Calculations on a nearest-neighbor N_i–v_Al pair in scandium trialuminide [Pm-3m, No. 221] with r²SCAN + defect scattering theory (remark: not checked against measurements) yield a specific residual resistivity (dilute limit) of 20.4 μΩ cm per at.%.
Calculations on an added Cl atom in nickel monosilicide [Pnma, No. 62] (occupying a Si site after displacing its Si atom) with LAK + defect scattering theory (remark: not checked against measurements; less reliable, as a host atom has left its site; another form has nearly the same energy) yield a direction-averaged residual resistivity per atomic percent in the dilute limit of 53.0 μΩ cm per at.%.
With RPBE + defect scattering theory, we obtain for a nearest-neighbor W_i–v_Ni pair in Ni2Al3 [P-3m1, No. 164] (in a hole beside the vacant site) (remark: not checked against measurements) a direction-averaged residual resistivity per atomic percent in the dilute limit of 50.8 μΩ cm per at.%.
Calculations on an added Sn atom in cobalt disilicide [Fm-3m, No. 225] (occupying a Si site after displacing its Si atom) with LAK + defect scattering theory (remark: not checked against measurements; less reliable, as a host atom has left its site) yield a specific residual resistivity (dilute limit) of 18.0 μΩ cm per at.%.